RPBE//rev-vdW-DF2 gives the reaction Ru(EtCp)(dmpd)* → Ru(cyclo[C(CHCH3)CHCHCHCH])(dmpd)* + H* on Ru(0001) precovered with 5.0 O per nm² (1.59 nm² cell, dmpd: 2,4-dimethylpentadienyl) (remark: the barrier may be too high, as the path starts above the reactants' lowest state; any barrier to entering the layer is left out) a transition-state level on the energy profile, with the gas-phase reactant as zero of 1.58 eV.

RPBE//rev-vdW-DF2 gives the reaction Ti(CH3)2Cp2* → Ti(cyclo[CCHCHCHCH])(CH3)2(Cp)* + H* on Si-terminated C54-TiSi2(111) a transition-state level on the energy profile, with the gas-phase reactant as zero of 1.95 eV.

optB88-vdW//rev-vdW-DF2 gives CH3CH2OH* dissociation to CH3CHOH* + H* on CH2CHCHCH2/Mo(110) with 1.8 CH2CHCHCH2 species/nm² (lateral cell area: 1.12 nm²) (remark: the same calculation in rev-vdW-DF2 missed its lab check on clean surfaces' barriers; any barrier to entering the layer is left out) a transition-state level on the energy profile, with the gas-phase reactant as zero of -0.14 eV.

r2SCAN+rVV10//rev-vdW-DF2 predicts that Si2H6* → 2 SiH3* on Si-terminated CoSi2(111) (remark: the same calculation in rev-vdW-DF2 missed its lab check) has a transition-state level on the energy profile, with the gas-phase reactant as zero of 0.39 eV.

r2SCAN+rVV10//rev-vdW-DF2 predicts that the reaction H2O* → OH* + H* on Rh(111) precovered with 7.9 O per nm² (1.01 nm² cell) (remark: the same calculation in rev-vdW-DF2 missed its lab check on clean surfaces' barriers; the barrier may be too high, as the path starts above the reactants' lowest state; the layer rearranges into a higher form than its reference, and a lower one may exist; the search may have missed a lower arrangement of the layer; the slab's lower magnetic state isn't used) has a transition-state level on the energy profile, with the gas-phase reactant as zero of 1.59 eV and a transition-state destabilization relative to the clean surface, both energies referenced to the gas (positive = less stable) of 1.27 eV.

RPBE//rev-vdW-DF2 gives the reaction SiF3CH3* → CH3* + SiF3* on Si-terminated NiSi2(111) a transition-state level on the energy profile, with the gas-phase reactant as zero of 2.21 eV.

rev-vdW-DF2 gives the reaction AlH(CH3)2* → Al(CH3)2* + H* on Al/Sc-terminated Al3Sc(111) precovered with 16.4 Al per nm² (1.16 nm² cell) (remark: this method missed its lab check on clean surfaces' barriers; the barrier may be too high, as the path starts above the reactants' lowest state; counts from the reactant's rearranged layer) a transition-state level on the energy profile, with the gas-phase reactant as zero of -1.08 eV.

r2SCAN+rVV10//rev-vdW-DF2 predicts that the reaction Co(iPr-amd)2* → Co(CH3CH(CH3)NC(CH3)NC(CH3)CH3)(iPr-amd)* + H* on Co/Si-terminated CoSi(100) (iPr-amd: N,N'-diisopropylacetamidinate) (remark: the same calculation in rev-vdW-DF2 missed its lab check; the energy of spin polarization is rev-vdW-DF2's; may be bound too weakly, as this method favours another spin; the slab's lower magnetic state isn't used) has a transition-state level on the energy profile, with the gas-phase reactant as zero of -3.15 eV.

RPBE//rev-vdW-DF2 gives the reaction RuCp2* → Ru(cyclo[CCHCHCHCH])(Cp)* + H* on Al-terminated RuAl(100) precovered with 22.3 Ru per nm² (lateral cell area: 1.61 nm²) (remark: the barrier may be far too high, as the path may not begin at the reactant's lowest pose; the program warned about an electronic state; the search may have missed a lower arrangement of the layer) a transition-state level on the energy profile, with the gas-phase reactant as zero of -1.78 eV.

RPBE//rev-vdW-DF2 gives SiI3N(CH3)2(a) → SiI2N(CH3)2(a) + I(a) on the Si-terminated (112) face of the tetragonal polymorph of WSi2 a transition-state level on the energy profile, with the gas-phase reactant as zero of 0.71 eV.

r2SCAN+rVV10//rev-vdW-DF2 gives cleavage of nitrogen from surface-bound HCN, with CH and N both staying adsorbed, on θ-CuAl2(001) terminated by aluminum (remark: the same calculation in rev-vdW-DF2 missed its lab check) a transition-state level on the energy profile, with the gas-phase reactant as zero of -0.76 eV.

RPBE//rev-vdW-DF2 predicts that the reaction Ni(iPr-amd)2* → Ni(CH3CH(CH2)NC(CH3)NCH(CH3)CH3)(iPr-amd)* + H* on Al/Ni-terminated NiAl(110) precovered with 8.5 H per nm² (1.64 nm² cell, iPr-amd: N,N'-diisopropylacetamidinate) (remark: any barrier to entering the layer is left out) has a transition-state level on the energy profile, with the gas-phase reactant as zero of 3.19 eV.

RPBE//rev-vdW-DF2 predicts that cyclo[CH2CH2CH2CH2CH2CH2]* → cyclo[CH2CH2CH2CH2CH2CH]* + H* on Ir(111) has a transition-state level on the energy profile, with the gas-phase reactant as zero of 1.25 eV.

RPBE//rev-vdW-DF2 gives the reaction SiI3OCH3* → CH3O* + SiI3* on Si-terminated TaSi2(10-12) (remark: the path may rise further; only an estimate, as no saddle converged; further bonds break past the saddle) a transition-state level on the energy profile, with the gas-phase reactant as zero of 0.97 eV.

RPBE//rev-vdW-DF2 predicts that the reaction chd* → cyclo[CH2CHCHCHCHCH]* + H* on N/Ti-terminated TiN(100) (chd: 1,3-cyclohexadiene) has a transition-state level on the energy profile, with the gas-phase reactant as zero of 1.67 eV.

RPBE//rev-vdW-DF2 predicts that the elementary step CO2* → CO* + O* on Si-terminated MoSi2(112) (tetragonal phase) at an initial O* coverage of 7.3 nm⁻² (lateral cell area: 1.24 nm²) (remark: the layer has a lower arrangement that the search missed; the surface itself rearranges; counts from the reactant's rearranged layer; the top may be too high, as its layer is in a higher form than the reactant's; may include a further rebuilding of the surface; any barrier to entering the layer is left out; only an estimate, as no saddle converged) has a transition-state level on the energy profile, with the gas-phase reactant as zero of 0.24 eV.